{"formula": "monoclinic hafnia", "sg": "P2_1/c", "case": "(Ba(Hf)–W(Hf)) defect complex, charge -2, spin 1, about C1 symmetry, nucleus: Ba with 8 O at 2.35 to 3.34 Å, part of the defect, 3.38 Å from the atom with the most spin", "xc": "DD-PBE0 on HSE06 geometries", "e²qQ/h of ¹³⁷Ba [MHz]": 119, "Voronoi spin population of the atom [electrons]": 0.001}